crystal	symmetry	functional	remark	net magnetic moment μ [μB per atom]
CaMo<sub>16</sub>O<sub>44</sub>	R-3	r2SCAN meta-GGA	the magnetic order is undecided	0.0
PbMgO3	R-3	HSE06 hybrid DFT	-	0.0
C<sub>6</sub>H<sub>12</sub>O<sub>8</sub>·H<sub>2</sub>O	C2/c	r2SCAN+rVV10	-	0.0
GaAlAsP	R3m	HSE06 hybrid DFT	-	0.0
ordered Hf<sub>0.5</sub>Zr<sub>0.5</sub>N	R-3m	DFT (PBEsol)	-	0.0
K<sub>2</sub>Dy<sub>4</sub>Cu<sub>4</sub>S<sub>9</sub>	C2/m	r2SCAN+rVV10	4f moments left out	0.0
YNbN<sub>2</sub>	P6<sub>3</sub>/mmc	r2SCANh	-	0.0
Y<sub>17</sub>Bi<sub>6</sub>GaO<sub>36</sub>	P1	r2SCANh	-	0.0
Bi<sub>16</sub>HfSn<sub>15</sub>O<sub>56</sub>	R-3	r2SCAN meta-GGA	-	0.0
Y3Pt2In3	P-62m	r2SCAN meta-GGA	-	0.0
Sr<sub>3</sub>SnO<sub>4</sub>	Pmn2<sub>1</sub>	r2SCAN meta-GGA	-	0.0
Sm<sub>3</sub>Pd<sub>2</sub>Ge<sub>3</sub>	Cmcm	r2SCAN meta-GGA	4f moments left out	0.0